[Zr(C3H3O4)(OH)(H2O)5]2+ (solvent: water), dodecahedral, singlet, ligand bound by 2 carboxyl O, protonated at carboxyl O; ligand, in any protonation state: malonate; B3LYP-D4/C-PCM with no outer waters; O-H bond length of the most positive H 0.972 Å; zero-point energy 536.6 kJ/mol; coordination number of Zr 8
monocation [Co(NH3)(OH)(H2O)4]⁺ in water solution, S = 3/2 state in an octahedral environment; B3LYP-D4/C-PCM with no outer waters (remark: a structure keeps a stray imaginary mode); O-H bond length of the most positive H 0.971 Å; zero-point energy 384.9 kJ/mol; coordination number of Co 6
[CdF2(H2O)4] in aqueous solution, geometry: distorted octahedral, multiplicity: 1; B3LYP-D4/C-PCM with no outer waters; O-H bond length of the most positive H 0.971 Å; zero-point energy 257.3 kJ/mol; coordination number of Cd 6
[Sb(H2SiO4)(OH)2(H2O)]⁻(aq), seesaw, singlet, ligand bound by 1 O, protonated at O ×2; ligand, in any protonation state: silicate; B3LYP-D4/C-PCM with no outer waters; O-H bond length of the most positive H 0.968 Å; zero-point energy 222.6 kJ/mol; coordination number of Sb 4
[Zr(HPO4)(OH)3(H2O)2]⁻(aq), distorted octahedral, singlet, ligand bound by 1 phosphoryl O, protonated at phosphoryl O; ligand, in any protonation state: phosphate; B3LYP-D4/C-PCM with no outer waters; O-H bond length of the most positive H 0.972 Å; zero-point energy 295.1 kJ/mol; coordination number of Zr 6
aqueous [Cu(C2H3N3)2(H2O)3]²⁺, square pyramidal, doublet, ligand bound by 2 ring N, protonated at ring N ×2; ligand, in any protonation state: 1,2,4-triazole; B3LYP-D4/C-PCM with no outer waters; O-H bond length of the most positive H 0.972 Å; zero-point energy 521.3 kJ/mol; coordination number of Cu 5
SiO2F(OH)²⁻ ion in water solution, singlet tetrahedral complex; B3LYP-D4/C-PCM with no outer waters; O-H bond length of the most positive H 0.968 Å; zero-point energy 59.8 kJ/mol; coordination number of Si 4
aqueous [CaF(OH)(H2O)6], distorted square antiprismatic, singlet; B3LYP-D4/C-PCM with no outer waters; O-H bond length of the most positive H 0.970 Å; zero-point energy 410.8 kJ/mol; coordination number of Ca 8